Calculated properties

| crystal | system | method | remark | net Bader charge of the germanium atom under attack [e] | Bader charge of the leaving selenium [e] | Bader charge on the Cl atom of the molecule [e] | QTAIM charge of the transferred H atom [e] |
|---|---|---|---|---|---|---|---|
| amorphous GeSe2 | reaction Ge-Se + HCl → Ge-Cl + H-Se of one molecule with one Ge-Se bond, at one 2.36 Å bond picked as typical, with the attacked Ge bonded to 4 Se, and the leaving Se to 2 Ge at an angle of 102° to the bond, in the product | r2SCAN+rVV10 | a learned potential made the glass | 1.18 | -0.17 | -0.56 | -0.02 |